Simulation summary

We ran r²SCAN on CdBeSe2 in I-42d and found that its volume is 22.2 Å³ per atom.
When CuPt-ordered InAlP2 in R3m (+1% uniaxial strain along [0001]) is calculated with PBEsol, the volume is 22.9 Å³ per atom.
When CdGa4Sb4Te in R3m is calculated with PBEsol, the volume is 29.6 Å³ per atom.
When rhombohedral Cs3PS3 in R3m is calculated with PBEsol, the volume is 32.6 Å³ per atom.
We ran PBEsol on tetragonal NbMo2Cu in P4/mmm and found that its volume is 14.9 Å³ per atom.
When trigonal TiTaHfRu3 in P3m1 is calculated with SOGGA, the volume is 15.2 Å³ per atom.
When tetragonal Ca4PBiO in I4mm is calculated with r²SCAN, the volume is 24.5 Å³ per atom.
We ran r²SCAN on rhombohedral Ga7P6Sb in R3m and found that its volume is 21.4 Å³ per atom.